{"compound": "triclinic Al₅PAs₂Sb₂", "space_group": "P1, No. 1", "system": "silicon-on-arsenic substitution (SiAs) (site 1 of 2), site fraction 1/6", "method": "GGA-PBE", "cell length a [Å]": 4.115, "lattice parameter b [Å]": 5.928, "cell parameter along the c axis [Å]": 11.02, "⟨d⟩ from the doped site to its 4 NNs [Å]": 2.447, "per-atom volume change ΔV/V_0 [%]": -0.125}